Computed values

- gas-phase reaction Al(NEt2)3 + HF → AlF(NEt2)2 + HNEt2: ωB97M(2)//PBE0-D3(BJ) (remark: not checked against measurements) ΔrH(298 K) -108.6 kJ/mol